C₄H₁₅B₁₁Br₆Ge (space group P1̄, No. 2) by rVV10 → minimum optical phonon frequency ω_min at the Γ point (imaginary modes negative) 22.77 cm⁻¹
ZnBi₂Te (space group R3m, No. 160) by PBEsol+D3 → minimum optical phonon frequency ω_min at the Γ point (imaginary modes negative) 27.11 cm⁻¹
Mg₂ZrPbO₆ (space group R3, No. 146) by MACE-MPA-0 (machine-learned potential) → minimum optical phonon frequency ω_min at the Γ point (imaginary modes negative) 145.4 cm⁻¹
copper silver sulfide (space group Cmcm, No. 63), -3% biaxial strain in (001), no Poisson relaxation by SevenNet-0 (machine-learned potential) → minimum optical phonon frequency ω_min at the Γ point (imaginary modes negative) 30.78 cm⁻¹
Lu₄Co₂Sn₅ (space group C2/m, No. 12) by PBEsol → minimum optical phonon frequency ω_min at the Γ point (imaginary modes negative) 50.86 cm⁻¹
Ni5Mn3 (space group I4/mmm) by PBEsol → minimum optical phonon frequency ω_min at the Γ point (imaginary modes negative) 85.74 cm⁻¹
Ba4PtP (space group P2/m) by PET-OMat-S (machine-learned potential) → minimum optical phonon frequency ω_min at the Γ point (imaginary modes negative) 41.47 cm⁻¹
Sr₃MoSe₆ (space group C2/m, No. 12) by PET-MAD-S 1.6 (machine-learned potential) → minimum optical phonon frequency ω_min at the Γ point (imaginary modes negative) -37.34 cm⁻¹
Rb₂MnH₄ (space group I4/mmm, No. 139) by PBEsol (remark: not the ground state) → minimum optical phonon frequency ω_min at the Γ point (imaginary modes negative) 73.13 cm⁻¹
Co₄Cu₃Pd (space group P6̄m2, No. 187) by MACE-MPA-0 (machine-learned potential) → minimum optical phonon frequency ω_min at the Γ point (imaginary modes negative) 94.78 cm⁻¹
Cu₂TeBr₆ (space group R3̄, No. 148) by rev-vdW-DF2 → minimum optical phonon frequency ω_min at the Γ point (imaginary modes negative) 42.93 cm⁻¹
Gd₄GeAsSe₂ (space group P2/m, No. 10) by PET-OMat-S (machine-learned potential) → minimum optical phonon frequency ω_min at the Γ point (imaginary modes negative) 65.42 cm⁻¹
CdHgSSe (space group P3m1), -2.4% biaxial strain in the (0001) plane by PBEsol+D3(BJ) → minimum optical phonon frequency ω_min at the Γ point (imaginary modes negative) 13.06 cm⁻¹
PdAu₂In₄ (space group R3̄m, No. 166) by PBEsol → minimum optical phonon frequency ω_min at the Γ point (imaginary modes negative) 51.96 cm⁻¹
Ti₄IrNiAl₆ (space group Imm2, No. 44) by MACE-MPA-0 (machine-learned potential) → minimum optical phonon frequency ω_min at the Γ point (imaginary modes negative) 75.65 cm⁻¹
BAl₂N₂As (space group P3m1, No. 156) by PET-OMAD-S (machine-learned potential) → minimum optical phonon frequency ω_min at the Γ point (imaginary modes negative) 66.83 cm⁻¹
V₆GaFe (space group Pm3̄, No. 200) by MACE-MPA-0 (machine-learned potential) → minimum optical phonon frequency ω_min at the Γ point (imaginary modes negative) 81.42 cm⁻¹
AgCo4 (space group I4/m) by PET-OMat-S (machine-learned potential) → minimum optical phonon frequency ω_min at the Γ point (imaginary modes negative) 148.2 cm⁻¹
Mg₂AlVO₆ (space group R3, No. 146) by SevenNet-l3i5 (machine-learned potential) → minimum optical phonon frequency ω_min at the Γ point (imaginary modes negative) 190.8 cm⁻¹
Ti₃GaC (space group Pm3̄m, No. 221) by SevenNet-l3i5 (machine-learned potential) → minimum optical phonon frequency ω_min at the Γ point (imaginary modes negative) 132.8 cm⁻¹
SrAgGa₃ (space group I4mm, No. 107) by PBEsol → minimum optical phonon frequency ω_min at the Γ point (imaginary modes negative) 71.41 cm⁻¹
YCd₄ (space group Pmma, No. 51) by PBEsol → minimum optical phonon frequency ω_min at the Γ point (imaginary modes negative) 41.48 cm⁻¹
KAg2PO4 (space group I-42m) by MACE-MPA-0 (machine-learned potential) → minimum optical phonon frequency ω_min at the Γ point (imaginary modes negative) -25.07 cm⁻¹
Hf₂AlC MAX phase (space group P6₃/mmc, No. 194) by N12 → minimum optical phonon frequency ω_min at the Γ point (imaginary modes negative) 55.23 cm⁻¹